First-principles data

SiF<sub>2</sub> on the Ru/Si-terminated CsCl-type RuSi(110) surface was studied in RPBE//rev-vdW-DF2 (remark: the same calculation in rev-vdW-DF2 missed its lab check), where its adsorption energy ΔE<sub>ads</sub> (exothermic negative) equals -1.84 eV and its energy of formation from HF(g), SiH<sub>4</sub>(g) and H<sub>2</sub>(g) equals -2.73 eV.

Within RPBE-D3//r2SCAN+rVV10, dimethylaluminum chloride on Si(100)(2×1) with one Cl on every dimer atom (molecular adsorption, coverage 0.85 nm⁻²) (remark: not checked against measurements; counts from the monomer, though the vapour can be largely dimers; at best metastable, as a reacted form is lower in r2SCAN+rVV10) is found to have an adsorbate binding energy E<sub>b</sub> (more negative = stronger binding) of -0.31 eV.